Computed values

Formula	Space group	Case	Method	Remark	Result
GaAu4Ca5	P4/mmm	-	SevenNet-0 (machine-learned potential)	-	wavenumber of the lowest-lying optical phonon at the Brillouin zone centre (negative if imaginary) 26.63 cm⁻¹
ordered Sn0.5Si2.5N4	I-4	-	GFN1-xTB (tight binding)	-	wavenumber of the lowest-lying optical phonon at the Brillouin zone centre (negative if imaginary) 113.7 cm⁻¹
Sn2Pd2Y	I4/mmm	-	DFT (PBEsol)	-	wavenumber of the lowest-lying optical phonon at the Brillouin zone centre (negative if imaginary) -31.05 cm⁻¹; spectral reflectance at 589 nm 43.70 %; RI at 589 nm 2.243; imaginary refractive index (589 nm) 2.328; RI at 193 nm 1.521; imaginary refractive index (193 nm) 2.027
YTa7O19	P-6c2	+1.5% biaxial strain in the (0001) plane	DFT (r2SCAN)	-	wavenumber of the lowest-lying optical phonon at the Brillouin zone centre (negative if imaginary) 39.85 cm⁻¹; ε∞ (isotropic average) 5.072; zero-frequency electronic refractive index (directional average) 2.252; double refraction (ne − no) 0.035
Zn2Pb4Se5Te	P-3m1	-	PET-OMat-S (machine-learned potential)	-	wavenumber of the lowest-lying optical phonon at the Brillouin zone centre (negative if imaginary) -60.76 cm⁻¹
Cu3Ir	C2/m	-	SevenNet-0 (machine-learned potential)	-	wavenumber of the lowest-lying optical phonon at the Brillouin zone centre (negative if imaginary) 101.6 cm⁻¹
Ir2UGe2	I4/mmm	(001) biaxial strain, ε = +3%	DFT (PBEsol)	not the ground state	wavenumber of the lowest-lying optical phonon at the Brillouin zone centre (negative if imaginary) 83.33 cm⁻¹
In3AuPt2Gd3	P-62m	-	SevenNet-l3i5 (machine-learned potential)	-	wavenumber of the lowest-lying optical phonon at the Brillouin zone centre (negative if imaginary) 54.70 cm⁻¹
Ag8TaZr	C2/m	-	PET-MAD-S 1.6 (machine-learned potential)	-	wavenumber of the lowest-lying optical phonon at the Brillouin zone centre (negative if imaginary) 55.05 cm⁻¹
Mn12Ge5	R32	-	PET-OMat-S (machine-learned potential)	-	wavenumber of the lowest-lying optical phonon at the Brillouin zone centre (negative if imaginary) 72.25 cm⁻¹
In4NiPd2	R-3m	-	DFT (PBEsol)	-	wavenumber of the lowest-lying optical phonon at the Brillouin zone centre (negative if imaginary) 74.10 cm⁻¹
TlPtSbO6	P312	-	MACE-MPA-0 (machine-learned potential)	-	wavenumber of the lowest-lying optical phonon at the Brillouin zone centre (negative if imaginary) 79.72 cm⁻¹